{"formula": "rhombohedral Ir1 Nb6 Ti12", "sg": "R3̄, No. 148", "xc": "r²SCAN", "permittivity at 633 nm (ε1)": -6.0, "permittivity at 633 nm (ε2)": 31}
{"formula": "orthorhombic Au1 Sc2 Se1", "sg": "Cmcm, No. 63", "xc": "r²SCAN", "permittivity at 633 nm (ε1)": -0.90, "permittivity at 633 nm (ε2)": 10}